Calculated properties

Formula; System; Functional; Remark; ¹¹⁵In quadrupole coupling C_Q (eQV_zz/h) [MHz]
amorphous form of InGaZnO4; "In atom (bonded to 5 O; to 6 O without the defect; 2.51 Å from the defect) at an O vacancy holding two H (charge 0; as two H on metals; the missing O was bonded to 2 In, 1 Ga and 1 Zn; nearest metals Ga at 2.1 Å, In at 2.2 Å, Zn at 2.3 Å, In at 2.5 Å and Zn at 3.2 Å)"; HSE06 on r2SCAN geometries; "such values missed their lab check, which had only other elements; a learned potential made the glass; the sign means little, as η is near 1"; -309